First-principles data

When PtTe (R-3m, #166) is calculated with r²SCAN+D4, the formation energy is -0.4 eV/atom. We ran r²SCANh on CuNbO3 (C2/m, #12) and found that its formation energy is -2.2 eV/atom. We ran HSE06 on ordered Mg0.2Zn0.8Te (I-4, #82) and found that its formation energy is -0.7 eV/atom. When Cu2CdSnTe2S2 (C2) is calculated with HSE06, the formation energy is -0.4 eV/atom. When Ag3SnTe3 (R-3, #148) is calculated with HSE06, the formation energy is -0.1 eV/atom. When CaCu2O4 (I41/a) is calculated with r²SCAN+rVV10, the formation energy is -1.6 eV/atom. We ran r2SCAN on YMg4Cu (Cmmm, #65) and found that its formation energy is -0.1 eV/atom. When YZr2Ru3 (P4/mmm, #123) is calculated with r2SCAN, the formation energy is -0.6 eV/atom. When GaAl2Te3 (C2/m, #12) is calculated with HSE06, the formation energy is -0.5 eV/atom. We ran r2SCAN on La4MgSi3O13 (P63, #173) and found that its formation energy is -3.5 eV/atom. We ran r2SCAN on Ti3Co4Cu (R-3m, #166) and found that its formation energy is -0.3 eV/atom. We ran r2SCAN on Pt2AlO6 (Pnnm) and found that its formation energy is -1.3 eV/atom. We ran r²SCANh on CdGa4As4S (R3m, #160) and found that its formation energy is -0.5 eV/atom. When D022 TaNi3 is calculated with r2SCAN, the formation energy is -0.3 eV/atom. We ran r²SCAN0 on Ag7Hf6F31 (R-3, #148) and found that its formation energy is -3.3 eV/atom. We ran r²SCAN+rVV10 on Pd4Au3Ga (P4/mmm, #123) and found that its formation energy is -0.3 eV/atom.